First-principles data

1. Hf3Pt3Sb4 in I-43d, element: Sb: a learned potential, harmonic, on a structure that the potential relaxed and DFT didn't lowest Γ-point optical phonon frequency from a machine-learned potential (negative if imaginary) 72 cm⁻¹, highest zone-centre mode wavenumber from an ML force field neglecting LO/TO splitting 228 cm⁻¹, lowest phonon frequency at cell-doubling wavevectors from a machine-learning potential (negative if imaginary) 49 cm⁻¹, frequency of the most unstable phonon mode with a machine-learned interatomic potential (negative, or 0 if all modes are stable) 0 cm⁻¹, MLIP maximum phonon frequency 228 cm⁻¹, average phonon frequency from a machine-learning interatomic potential 128 cm⁻¹
2. YBiTe₃ in #160: r2SCAN+rVV10 effective hole mass mh* along the direction of largest mass 0.65 m₀, hole density-of-states effective mass 0.82 m₀, vertical energy spacing from the valence band edge to the next band below 0.27 eV, closest approach in energy of the top valence band to the next lower band around the VBM 0.20 eV
3. Y₂GeTe₇ in #65: r2SCAN+D4 −Re(ε)/Im(ε) at a wavelength of 633 nm 0.04, reflectance (633 nm) 54 %, solar absorption efficiency of a flat surface 42 %, light transmittance τv of a layer of thickness 10 nm under daylight illumination 41 %
4. Lu(SeO3)F in P21/m: hybrid DFT (HSE06) computed min. direct gap 5.42 eV